PET-MAD (a learned potential) predicts that Ar migration along the Si⁰–Si³⁺–O path at a thick Si(001)/SiO2 interface (model F, entry 7, Si–Si bond length 2.35 Å, Si–O–Si bond angle 131°) has an energy change in the hop of -0.473 eV and a migration barrier of 0.115 eV.
HSE06 gives the carbon diffusion step along an O-Si⁴⁺-O unit in +0.2%-strained amorphous SiO2 (structure A, around site 100, 144° and 140° Si-O-Si bridges) an energy change in the hop of -0.126 eV and a migration barrier of 2.47 eV.